First-principles data

## Ga2O3 (amorphous), O atom (neighbours Ga at 1.80 Å (which has 4 O), Ga at 1.87 Å (3 O), Ga at 2.23 Å (5 O); 2.91 Å from the defect) at an O vacancy (charge +1; the missing O was bonded to 3 Ga; nearest metals Ga at 1.9 Å, Ga at 2.2 Å, Ga at 2.3 Å, Ga at 3.3 Å and Ga at 3.4 Å)
HSE06 on r²SCAN geometries results
remark: a learned potential made the glass; this form is never the stable one in HSE06
net s spin on the atom (in its PAW sphere): 0.006 electrons
net p spin on the atom (in its PAW sphere): 0.084 electrons

## C15 Ir2La, geometry optimized at the r²SCAN level
HSE06 hybrid DFT results
ballistic conductance per area (across the (001) plane): 0.258 ×10¹⁵ S/m²
ballistic conductance per area (across the (110) plane): 0.237 ×10¹⁵ S/m²
ballistic conductance per area (across the (111) plane): 0.236 ×10¹⁵ S/m²